Calculated properties

## α-cristobalite SiO2(101) with 4.9 single silanols per nm², band of the bend of OH bonded to Si (mixed with the Si-O stretch of OH bonded to Si; motion of the slab's own bonds; 4 modes per cell) at the reacting site before the step O-H* + SiMe2(NMe2)2 → O-SiMe2(NMe2)* + HNMe2, 1.6 nm² cell
DFT (PBEsol) results
remark: not checked against measurements
per-cell infrared absorption intensity for light polarized normal to the surface: 85 km/mol

## GaInZnO4 in #160, Ba_{Zn} center
DD-RSH-CAM results
remark: the carriers may be the host's own; a charge may not be stable; the host's gap may be too wide
(+2/+1) double donor level above the valence band: 0.45 eV
(+2/+1) double donor level below the conduction band: 4.01 eV

## monoclinic HfO2 in #14, C_{O}–Ca_{Hf} complex, defect charge +2, O site with CN = 3, C1 point symmetry
DFT (r2SCAN) results
mean C–O distance (defect C to 2 O neighbours): 1.313 Å
total magnetic moment (spin contribution): 0 Bohr magnetons

## amorphous Al2O3 with 7.2 OH per nm², reaction OH* + ethanedithiol → C2H5S2* + H2O (ethanedithiol = 1,2-ethanedithiol), 1.11 nm² cell, gas at 10 Pa
transition-state theory on HSE06-D3(BJ)//r2SCAN+rVV10 results
remark: r2SCAN+rVV10 missed its lab check on sticking probabilities; one patch of a glass that a learned potential made; the slab has a lower form
Arrhenius activation energy of the surface reaction starting from the adsorbed state at 250 °C: 0.52 eV
base-10 logarithm of the unimolecular rate constant from the adsorbed state in s⁻¹ at 250 °C: 6.4
log10 of the reverse rate constant in s⁻¹ at 250 °C: 10.6
log10 of the reactive sticking coefficient at 250 °C: -1.9

## a shorted capacitor of wurtzite Al0.75Y0.25N (0001) between Si-ended CoSi2(111) electrodes, 8 cation planes thick, ordered alloy with zigzag chains of the rarer cation, fluorite-type CoSi2 strained to fit the film, abrupt single-domain model
r2SCAN+rVV10 results
remark: not checked against measurements
minimum principal strain of the electrode matched to the film (tensile positive): -1.0 %
major principal strain imposed on the electrode to fit the film (positive in tension): 2.9 %

## bare Mo(110), surface Mo atom (bonded to H and 10 Mo; level with the adsorbate-free surface's top heavy atom; one of 2 alike) beside the adsorbed product of the step NH3 → NH2* + H* (NH3 dissociates at a bond to H), coverage 0.89 per nm²
r2SCAN ΔSCF on r2SCAN+rVV10 geometries results
remark: the product may have lower forms
binding energy of the Mo 3d5/2 photoemission line (zero at the Fermi level, calibrated using one measured line): 227.74 eV
ΔBE(Mo 3d5/2) vs. the substrate peak: -0.16 eV
initial-state contribution to the substrate-referenced molybdenum 3d5/2 binding-energy shift: -0.06 eV
Mo 3d5/2 XPS shift due to final-state effects, measured from the substrate's own peak: -0.10 eV

## CH2N adsorbed on C49 TiSi2(021) with Si termination (a < c < b setting)
rev-vdW-DF2 results
shortest adsorbate-to-substrate C–Si bond distance: 2.36 Å
shortest adsorbate-to-substrate C–Ti bond distance: 2.37 Å
shortest adsorbate-to-substrate N–Si bond distance: 1.79 Å
shortest adsorbate-to-substrate N–Ti bond distance: 2.16 Å
carbon–hydrogen bond length in the adsorbate: 1.10 Å
carbon–nitrogen bond length in the adsorbate: 1.41 Å

## Ta(NtBu)(NEt2)3 adsorbed on Si(100)-(2×1), with one H on each dimer atom, undissociated, 0.42 molecules/nm²
RPBE-D3//r2SCAN+rVV10 results
remark: not checked against measurements
E_slab+ads − E_slab − E_ads,free: -0.69 eV